K2LiScI2Br4 in I4/m by r²SCAN50 (remark: doubtful: it includes the strain energy of another functional's geometry) → mixing energy relative to K2LiScBr6 and K2LiScI6 in the I4/m structure -1.135 meV/atom